First-principles data

crystal, symmetry, system, method, result, experiment
Bi2OTe2, P4/nmm, -, HSE06+D3, theoretical least direct gap 0.96 eV; theoretical band gap with spin-orbit coupling 0.39 eV; density 8.61 g/cm³; energy above competing phases 118 meV/atom, -
Rh4Sb3Te5, R3, -, r2SCAN meta-GGA, net magnetic moment 0.00 μB/atom, -
stannite Cu2HgGeTe4, I-42m, compare: mixture, RPBE, volume in RPBE 30.85 Å³ per atom; formation energy in RPBE -0.096 eV per atom, -
BaO6PbSi2, Cmcm, -, r2SCAN meta-GGA, shear modulus 37 GPa; Young's modulus 95 GPa, -
Sc5Si6, Cmmm, -, r2SCAN meta-GGA, volume 17.8 Å³/atom, -
ZrTi3N4, Cmmm, -, r2SCAN meta-GGA, formation energy -1.90 eV/atom, -
Li4PdSn (001) surface, Cmcm, -, r2SCAN meta-GGA, work function 3.68 eV, -
W, Pm-3n, (211) surface, r2SCAN meta-GGA, work function 4.50 eV, "W (Im-3m): work function = 4.5 eV ((211) face, photoelectric)"
Bi3NbO7, C2221, -, r2SCAN meta-GGA, volume 14.9 Å³/atom, -
Al2Au3Ga, P21/m, -, r2SCAN meta-GGA, net magnetic moment 0.00 μB/atom, -
NiAs-type ScTe, -, -, r2SCAN+rVV10, elongation of the equilibrium shape 1.15; flatness of the equilibrium shape 1; share of the equilibrium shape on its main form of face 45 %; mean surface energy of the equilibrium shape 0.85 J/m²; formation energy of a 5 nm particle -1.181 eV per atom; sphericity of the equilibrium shape 0.93, -
In2Te4V, P-3m1, -, r2SCAN+rVV10, exfoliation energy 15.5 meV/Å², -
Ba7CuO48Ru16, Cm, -, HSE06 hybrid DFT, theoretical band gap 0.87 eV, -
Cl7RhSe2, P21/c, As-for-Se substitution, "the study of a defect (r2SCAN+rVV10, against HSE06's band edges)", "defect's formation energy in mid-gap, under the growth that favours it 1.29 eV", -
P2SSc3, Immm, -, DFT (PBEsol), density 3.57 g/cm³; energy above competing phases -8 meV/atom; states at Fermi level 0.26 per eV per atom, -
BaS3Sn, Pnma, -, HSE06 hybrid DFT, theoretical least direct gap 1.96 eV; theoretical band gap with spin-orbit coupling 1.72 eV, -